Calculated properties

Q: What does r2SCAN+rVV10 give for the tetragonal polymorph of ZrO2 (P42/nmc) with germanium replacing 6.25% of the host cations (on a (111) polar-phase template at +2% epitaxial strain, in its own energetically favored orientation, one Zr30Ge2O64 quasirandom configuration) (remark: the tetragonal cell is distorted, and is tetragonal only on average)?
A: The average Z*_Born(Ge) is 3.90 e, the average Z*_Born(Zr) is 5.38 e and the average Z*_Born(O) is -2.64 e.